Relaxed structures from a DFT study of the reaction F* + H* → HF (ligand's removal by adsorbed hydrogen; following HF → F* + H*) on bare Al(111)

They can include metastable forms and reference structures, such as a clean host or a free molecule. Learned potentials proposed many of the starting structures, and made any amorphous part.

A slab (Al64FH), relaxed in r2SCAN+rVV10 with the first 32 atoms held:
66
Lattice="11.281 0 0 -5.6405 9.7696 0 0 0 22.5" pbc="T T F"
Al 0 1.628 6
Al 2.82 1.628 6
Al 5.641 1.628 6
Al 8.461 1.628 6
Al -1.41 4.071 6
Al 1.41 4.071 6
Al 4.23 4.071 6
Al 7.051 4.071 6
Al -2.82 6.513 6
Al 0 6.513 6
Al 2.82 6.513 6
Al 5.641 6.513 6
Al -4.23 8.956 6
Al -1.41 8.956 6
Al 1.41 8.956 6
Al 4.23 8.956 6
Al 1.41 0.814 8.303
Al 4.23 0.814 8.303
Al 7.051 0.814 8.303
Al 9.871 0.814 8.303
Al 0 3.257 8.303
Al 2.82 3.257 8.303
Al 5.64 3.257 8.303
Al 8.461 3.257 8.303
Al -1.41 5.699 8.303
Al 1.41 5.699 8.303
Al 4.23 5.699 8.303
Al 7.051 5.699 8.303
Al -2.82 8.141 8.303
Al 0 8.141 8.303
Al 2.82 8.141 8.303
Al 5.641 8.141 8.303
Al -0.014 4.91 10.541
Al 7.055 7.297 10.546
Al 0.021 0.019 10.599
Al 2.814 0.027 10.597
Al 5.644 0.005 10.589
Al -1.401 2.441 10.578
Al 7.061 2.438 10.576
Al 2.836 4.885 10.571
Al 5.642 4.874 10.581
Al 8.46 4.877 10.581
Al -1.413 7.338 10.586
Al 1.414 7.344 10.591
Al 4.242 7.322 10.598
Al 2.842 9.769 10.594
Al 1.438 2.436 10.673
Al 4.218 2.448 10.665
Al 1.315 4.239 12.768
Al -4.221 8.782 12.791
Al 5.712 1.588 12.879
Al 8.511 1.618 12.912
Al 7.042 4.03 12.904
Al -1.426 4.069 12.891
Al 5.633 6.443 12.903
Al -2.814 6.456 12.887
Al 2.844 6.525 12.912
Al -0.044 6.592 12.898
Al -1.435 8.999 12.922
Al 1.436 8.951 12.909
Al 4.275 8.956 12.907
Al 0.006 1.67 12.97
Al 4.231 4.061 12.964
Al 2.874 1.66 13.107
H 3.494 2.996 14.163
F 1.369 1.527 14.26

A slab (Al64FH), relaxed in r2SCAN+rVV10 with the first 32 atoms held:
66
Lattice="11.281 0 0 -5.6405 9.7696 0 0 0 22.5" pbc="T T F"
Al 0 1.628 6
Al 2.82 1.628 6
Al 5.641 1.628 6
Al 8.461 1.628 6
Al -1.41 4.071 6
Al 1.41 4.071 6
Al 4.23 4.071 6
Al 7.051 4.071 6
Al -2.82 6.513 6
Al 0 6.513 6
Al 2.82 6.513 6
Al 5.641 6.513 6
Al -4.23 8.956 6
Al -1.41 8.956 6
Al 1.41 8.956 6
Al 4.23 8.956 6
Al 1.41 0.814 8.303
Al 4.23 0.814 8.303
Al 7.051 0.814 8.303
Al 9.871 0.814 8.303
Al 0 3.257 8.303
Al 2.82 3.257 8.303
Al 5.64 3.257 8.303
Al 8.461 3.257 8.303
Al -1.41 5.699 8.303
Al 1.41 5.699 8.303
Al 4.23 5.699 8.303
Al 7.051 5.699 8.303
Al -2.82 8.141 8.303
Al 0 8.141 8.303
Al 2.82 8.141 8.303
Al 5.641 8.141 8.303
Al 7.053 7.296 10.548
Al 0.01 0.02 10.595
Al 2.816 0.03 10.629
Al 5.62 0.018 10.626
Al 8.458 0.015 10.609
Al -1.407 2.439 10.582
Al 1.404 2.44 10.634
Al 4.227 2.433 10.608
Al 7.056 2.448 10.577
Al -0.004 4.905 10.561
Al 2.827 4.903 10.566
Al 5.643 4.875 10.591
Al 8.459 4.875 10.582
Al -1.417 7.329 10.576
Al 4.231 7.338 10.588
Al 1.402 7.356 10.595
Al 1.408 4.203 12.816
Al -4.23 8.775 12.784
Al 8.494 1.639 12.925
Al 5.691 1.68 12.908
Al -1.38 4.062 12.897
Al 4.214 4.07 12.905
Al 7.072 4.063 12.901
Al -2.804 6.441 12.895
Al -0.013 6.545 12.907
Al 5.624 6.454 12.901
Al 2.828 6.567 12.909
Al -1.454 8.904 12.906
Al 1.391 8.993 12.926
Al 4.25 8.976 12.913
Al -0.015 1.651 12.978
Al 2.79 1.71 12.979
H 4.139 0.791 13.832
F 1.415 1.497 14.244

A slab (Al64FH), relaxed in r2SCAN+rVV10 with the first 32 atoms held:
66
Lattice="11.281 0 0 -5.6405 9.7696 0 0 0 22.5" pbc="T T F"
Al 0 1.628 6
Al 2.82 1.628 6
Al 5.64 1.628 6
Al 8.461 1.628 6
Al -1.41 4.071 6
Al 1.41 4.071 6
Al 4.23 4.071 6
Al 7.051 4.071 6
Al -2.82 6.513 6
Al 0 6.513 6
Al 2.82 6.513 6
Al 5.64 6.513 6
Al -4.23 8.956 6
Al -1.41 8.956 6
Al 1.41 8.956 6
Al 4.23 8.956 6
Al 1.41 0.814 8.303
Al 4.23 0.814 8.303
Al 7.051 0.814 8.303
Al 9.871 0.814 8.303
Al 0 3.257 8.303
Al 2.82 3.257 8.303
Al 5.64 3.257 8.303
Al 8.461 3.257 8.303
Al -1.41 5.699 8.303
Al 1.41 5.699 8.303
Al 4.23 5.699 8.303
Al 7.051 5.699 8.303
Al -2.82 8.141 8.303
Al 0 8.141 8.303
Al 2.82 8.141 8.303
Al 5.64 8.141 8.303
Al 5.638 0 10.578
Al 4.227 2.444 10.607
Al 7.049 2.444 10.578
Al 9.871 2.44 10.57
Al 1.422 2.473 10.634
Al -2.815 4.886 10.575
Al 0.029 4.869 10.6
Al 2.801 4.859 10.634
Al 5.653 4.895 10.565
Al -4.231 7.328 10.578
Al -1.409 7.322 10.575
Al 1.412 7.329 10.571
Al 4.238 7.321 10.584
Al -5.631 9.766 10.584
Al -2.823 9.755 10.565
Al 2.824 9.767 10.578
Al 2.82 1.549 12.875
Al -0.001 1.624 12.868
Al 5.657 1.618 12.876
Al 8.458 1.625 12.892
Al -1.449 4.067 12.854
Al 4.3 4.11 12.875
Al 7.06 4.071 12.896
Al -2.828 6.517 12.889
Al -0.017 6.549 12.855
Al 2.823 6.516 12.867
Al 5.657 6.528 12.895
Al -4.235 8.936 12.894
Al -1.408 8.947 12.896
Al 1.411 8.96 12.893
Al 4.232 8.955 12.897
Al 1.331 4.12 13.314
H 3.025 3.139 13.722
F 1.24 4.158 14.996
